* amorphous 4:1:1 indium-gallium-zinc oxide, In atom (bonded to 5 O; 3.08 Å from the defect) at an O vacancy holding one H (charge +1; as H on metal; the missing O was bonded to 3 In; nearest metals In at 2.1 Å, In at 2.3 Å, In at 2.5 Å, In at 3.1 Å and In at 3.2 Å): DFT-r2SCAN (remark: such values missed their lab check, which had only other elements; a learned potential made the glass) ¹¹⁵In NQCC (C_Q) 327 MHz, EFG tensor asymmetry 0.45
* an extra N atom in amorphous Ru80P20, in one cell, at the highest saddle of the easiest endless path, with nearby atoms Ru 1.87, Ru 1.89, Ru 1.93 Å away, without zero-point energy: PBEsol on rescaled r2SCAN geometries (remark: not checked against measurements; for H in metallic glasses such barriers are mostly above the measured ones; a learned potential made the glass) E_a for permeation from N2(g) per atom 1.55 eV, diffusion barrier 1.54 eV
* an N vacancy with added F near the interface of HfO2 on GaN(0001), 1.5 Å into the GaN from interface 1, the Ga face, (0001), of GaN against HfO2: HISS (remark: one site in one model; shallow levels aren't counted; includes a wider rearrangement of the stack; its depth differs with its charge) stable charge state q at E_F = E_V (GaN) 2 e, stable charge state at the CBM of GaN 0.00 e
* bare CoSi2(111), ending in a Si-Co-Si trilayer, C atom (bonded to H, 2 C and Zr) of intact adsorbed ZrCp(NMe2)3, coverage 0.91 per nm²: r2SCAN ΔSCF on r2SCAN+rVV10 geometries (remark: not checked against measurements; partly dissociated, with a bond stretched by over 18%; a charge-transfer final state, so the main line may lie higher) core-level C 1s binding-energy shift (relative to C bonded to H, 2 C and Zr in gaseous ZrCp(NMe2)3, after adding the adsorbate-free surface's work function) -0.60 eV, final-state (screening) part of the C 1s shift (relative to C bonded to H, 2 C and Zr in gaseous ZrCp(NMe2)3, after adding the adsorbate-free surface's work function) -1.49 eV